DFT results

| formula | space group | system | functional | remark | result |
|---|---|---|---|---|---|
| Mg2SSe4Zn3(11-20) | R3m | 6.0 Å thin film | HISS | doubtful: it includes the strain energy of another functional's geometry | surface energy 0.48 J/m2 |
| IrNi3Si2 | Pmc21 | neutral vacant Si site (Va_{Si}) (next to 1 Ir and 8 Ni), 24-atom simulation cell | DFT-HSE06 | - | density of states within about 0.4 eV of the Fermi level 0.359 states/eV per atom |
| Li2SrSnSe4 | I-42m | (100) surface, 7.0 Å film | PET-MAD-S 1.6+D3(BJ) (machine-learned potential) | - | surface energy 0.43 J/m2 |
| InPt2ScSr | I-4m2 | - | DFT-r2SCAN | - | density of states within about 0.4 eV of the Fermi level 0.612 states/eV per atom |
| O9ScSr3Ti2 | P-3m1 | N on the O site (N_{O}) (next to 2 Ti), substituted fraction x = 1/18 | DFT-HSE06 | doubtful: the cell isn't fully relaxed | density of states within about 0.4 eV of the Fermi level 0.093 states/eV per atom |
| tantalum arsenide | I41md | W on the As site (W_{As}), x_W = 10% | SG4 | - | theoretical gap between filled and empty levels 0.000 eV |
| AuNi6Zn5 | P2/m | - | BEEF-vdW | - | theoretical band gap 0.00 eV |
| Au5Ta | Amm2 | - | DFT-r2SCAN | - | formation energy 0.03 eV/atom |